Computed values

At the DFT-r2SCAN level, Cl at the Σ17 (530)[001] symmetric tilt boundary in bcc W (W substitutional site, 0.6 Å off the boundary plane, 1 solute/0.88 nm²) (remark: this method missed its lab check) shows a segregation energy ΔE_seg from a bulk W substitutional site (negative if bound) of -2.80 eV.